[Pd(C₃H₂O₄)₂]²⁻ anion in water, square planar, singlet, ligand bound by 4 carboxyl O; ligand, in any protonation state: malonate / B3LYP-D4/C-PCM with no outer waters / zero-point energy: 288.1 kJ mol⁻¹ / CN of Pd: 4